First-principles data

We ran HSE06 on KSbO2 (space group No. 15) and found that its computed least direct gap is 2.91 eV and its computed band gap with spin-orbit coupling is 2.91 eV.